Formula  Symmetry  System  Method  Remark  Result
TiSi2  Cmcm, no. 63  oxygen trapped by the silicon vacancy, energetically most favorable Si site, O adjacent to 1 Si and 2 Ti, including the cost of creating the vacancy, H2O as O source with H2 as by-product, elemental Si reference  PBEsol on rescaled r2SCAN geometries  not checked against measurements  solution energy (without zero-point energy) 1.93 eV; solution energy (with zero-point energy from r2SCAN) 1.70 eV
Cu_5 adsorbed on Si0.5Ge0.5(100)-(2×1) with two H atoms per surface dimer, one at each end  -  lowest-energy geometry found, no chemical reaction with the support  r2SCAN+rVV10  this method missed its lab check; rests on an intact structure that is metastable against reacting with the surface  energy per atom relative to the bulk metal 1.32 eV; binding energy per atom against free atoms (positive if bound) 2.82 eV; energy to split into adsorbed clusters of 3 and 2 atoms 1.10 eV
amorphous mixed oxide of indium, gallium and zinc in the atomic proportions 2:2:1  -  Zn atom (bonded to 4 O; 2.49 Å from the defect) at interstitial H (charge -1; as H on metal; nearest metals In at 1.9 Å, In at 2.0 Å, Zn at 2.5 Å, Ga at 2.7 Å and Zn at 3.1 Å)  DFT (r2SCAN)  such values missed their lab check; a learned potential made the glass; usually not the lowest form at this charge; includes a lasting rearrangement of the glass  quadrupole coupling C_Q of ⁶⁷Zn -25.0 MHz; field-gradient asymmetry η 0.77
c-In2O3  -  Mg_{In} defect, charge +1, spin 1, on the In site with 6 O at a mean 2.19 Å, about C1 symmetry, nucleus: O with 1 Mg at 2.20 Å and 2 In at 2.20 to 2.30 Å, with the most spin  PBEsol on HSE06 geometries  a lower, rearranged state exists  isotropic ¹⁷O hyperfine coupling a -10.1 MHz; axial ¹⁷O hyperfine coupling b (A∥ = a + 2b) -38.2 MHz; quadrupole coupling eQVzz/h of ¹⁷O -8.11 MHz; net spin on the atom (in its Voronoi cell) 0.524 electrons
clean CoSi2(111) with the surface stacking sequence Si/Co/Si  -  surface Si atom (bonded to 3 Co and 3 Si, and to O of the adsorbate; 0.1 Å below the adsorbate-free surface's top heavy atom) beside intact adsorbed H2O, adsorbed at an areal density of 0.91/nm²  r2SCAN on r2SCAN+rVV10 geometries  -  Bader charge of Si (ground state) 0.82 e; Bader charge of Si (with the core hole, counting its charge) -0.06 e
amorphous In-Ga oxide (In:Ga = 3:1)  -  O atom (bonded to 4 In; 3.47 Å from the defect) at an O vacancy (charge +2; the missing O was bonded to 3 In and 1 Ga; nearest metals In at 2.2 Å, Ga at 2.3 Å, In at 2.3 Å, In at 2.8 Å and Ga at 3.1 Å)  LAK on r2SCAN geometries  such values missed their lab check; a learned potential made the glass; the sign means little, as η is near 1  quadrupole coupling C_Q of ¹⁷O -3.39 MHz
BN  F-43m  interstitial Cu, charge +1, no free-carrier scattering, 1e20 defects/cm³  r2SCAN + T-matrix and Boltzmann transport  this method missed its lab check on dopants that give free carriers; the defect's scattering is probably a little low  mean phonon-defect scattering rate from the force-constant change alone (3 THz) 6.6 ns⁻¹; mean phonon-defect scattering rate from the force-constant change alone (4 THz) 35 ns⁻¹; mean phonon-defect scattering rate from the force-constant change alone (6 THz) 680 ns⁻¹; mean phonon-defect scattering rate from the force-constant change alone (8 THz) 250 ns⁻¹; mean phonon-defect scattering rate from the force-constant change alone (12 THz) 160 ns⁻¹; mean phonon-defect scattering rate from the force-constant change alone (16 THz) 170 ns⁻¹
IrOCp adsorbed on Ir(111)  -  -  rev-vdW-DF2  -  shortest bond from adsorbate Ir to surface Ir 2.47 Å; shortest bond from adsorbate C to surface Ir 2.12 Å; longest C-C bond length within the adsorbate 1.51 Å; Ir-C bond length within the adsorbate 2.08 Å; Ir-O bond length within the adsorbate 1.73 Å